DFT results

monoclinic ZnAl₂TiN₄ (#7) by r2SCAN meta-GGA → energy of formation -1.33 eV/atom
trigonal Ca₂PtH₂ (#164) by HSE06 hybrid DFT → volume 18.0 Å³/atom